First-principles data

Sr2RuGa [R3m], neutral Sr vacancy defect (Vac_Sr) (site 1 of 2), 28-atom cell
functional: GGA-PBEsol
density of states within about 0.4 eV of the Fermi level: 0.669 states/eV per atom

Sr8PtBi5 [I-4]
functional: GGA-PBEsol
density of states within about 0.4 eV of the Fermi level: 0.543 states/eV per atom